Zn5Au6Mg (No. 12), neutral N in an interstitial position, 24-atom cell | SCAN+rVV10 | density of states N(E) averaged over approximately EF ± 0.4 eV 0.237 states/eV per atom
(100) Ti2HfN2 surface (No. 71), 6.2 Å film | r²SCAN | vacuum work function 3.20 eV
Cr2NbSe6, neutral Nb-on-Cr antisite in a sheet, 27-atom cell | r²SCAN | density of states N(E) averaged over approximately EF ± 0.4 eV 0.272 states/eV per atom | spin polarisation of the electronic states near the Fermi level 9.65 % | largest local magnetic moment (spin contribution) 2.593 μB
cubic Ti2MgO4, Mn-on-Ti substitution, 25% Mn | r²SCAN | length of lattice vector a 8.522 Å | average distance from the impurity site to the 6 nearest atoms 2.138 Å | volume change per atom 1.323 %
(001) Ni4Co4Fe surface (No. 139), 6.9 Å film | HISS (remark: doubtful: the k-mesh, or the interpolation on it, may be too coarse) | vacuum work function 4.24 eV
(11-20) Sc5C surface (No. 166), 4.9 Å film | r²SCAN | vacuum work function 3.15 eV
La6NiSn2 (Fm-3m) | r²SCAN | density of states N(E) averaged over approximately EF ± 0.4 eV 1.000 states/eV per atom
TiCo4Ge6 (I-42m) | r²SCAN | volume per atom 14.4 Å³ per atom
PtIr6Fe (No. 123) | PBEsol+DMFT | long-time d-shell moment in the paramagnet (maximum over sites) 1.175 μB | maximum short-time (τ = 0) d-shell moment 2.164 μB
ordered Hf0.5Ti0.5Si (No. 5) | PBEsol+DMFT | long-time d-shell moment in the paramagnet (maximum over sites) 0.103 μB | maximum short-time (τ = 0) d-shell moment 1.625 μB | m*/m_band 1.095
(100) zircon-type holmium orthovanadate surface, 3.6 Å film | HSE | IP 8.12 eV
Mg2CdHg4Te7 (Cm), Se substituting for Te (site 5 of 7), 1 in 21 | HSE | theoretical widest DOS gap near the Fermi level EF 0.491 eV | theoretical ε(lowest unoccupied) − ε(highest occupied) 0.491 eV
(001) Sn2In2Mg5 surface (No. 12), 18.5 Å film | PET-MAD-S 1.6 (machine-learned potential) | E_surf 0.66 J/m2
Mg3Sr4, slab model of the (110) surface, about 9 Å thick, with Ca for the outermost Mg | GGA-PBEsol | density of states N(E) averaged over approximately EF ± 0.2 eV 1.226 states/eV per atom
(10-10) SnPbSSe surface (No. 166), 3.6 Å film | GGA-PBEsol | electron affinity 3.90 eV
ordered Hf1.5Zr0.5Co (No. 26) | HSE | density of states N(E) averaged over approximately EF ± 0.4 eV 0.536 states/eV per atom